First-principles data

| crystal | space group | system | functional | remark | result |
|---|---|---|---|---|---|
| ZrHfO4 | Pc, #7 | W dopant on a Hf site adjacent to a missing Zr atom, polar orthorhombic polymorph, (001) planes occupied alternately by hafnium and zirconium, defect with net charge -1, electron spin 1/2 and symmetry close to C1 | r2SCAN on HSE06 geometries | this charge is never the stable one | total net spin on hafnium atoms 0.00 electrons; total net spin on oxygen atoms 1.02 electrons; total net spin on tungsten atoms 0.00 electrons; total net spin on zirconium atoms -0.02 electrons |
| monoclinic HfO2 | P21/c | Pb on Hf's site, charge +1, spin 1/2, about C1 symmetry | HSE | - | total net spin on hafnium atoms -0.04 electrons; total net spin on oxygen atoms 1.04 electrons; total net spin on lead atoms 0.00 electrons |
| zircon-type HfSiO4 | - | Mn dopant on a Hf site, q = -2, S = 5/2, near-D2d symmetry | r2SCAN on HSE06 geometries | - | total net spin on hafnium atoms 0.01 electrons; total net spin on manganese atoms 4.66 electrons; total net spin on oxygen atoms 0.31 electrons; total net spin on silicon atoms 0.02 electrons |